Simulation summary

formula  space group  theory  reflectance (450 nm) [%]  reflectance (550 nm) [%]  reflectance (633 nm) [%]  reflectance (650 nm) [%]
L12 InLa3  -  DFT (r2SCAN)  63  66  68  67
Mo3Te4  R-3  DFT (r2SCAN)  42  38  40  41
Ni3AlSi2  P-3m1  DFT (r2SCAN)  49  57  57  57
Al7Ag5  Pm  DFT (r2SCAN)  75  75  76  77
Au2Sc  I4/mmm  DFT (r2SCAN)  49  54  48  47
Al5CuRh4  P4/mmm  DFT (r2SCAN)  44  52  57  58
Zn8Cr  I4/mmm  DFT (r2SCAN)  67  72  72  73
Sn5MgCa2  Pbam  DFT (r2SCAN)  75  79  81  81
Rh4La2Ge3P  P-4m2  DFT (r2SCAN)  47  43  44  47
Au2Pt  I4/mmm  DFT (r2SCAN)  57  61  65  66
A15 Nb3Te  -  DFT (r2SCAN)  56  63  63  62
Sn2Ti3ScC2  P3m1  DFT (r2SCAN)  46  51  51  51